{"formula": "orthorhombic CoNiAs2", "sg": "Pmma", "xc": "DFT-LDA", "N(E) within ~0.4 eV of EF [states/eV per atom]": 0.618}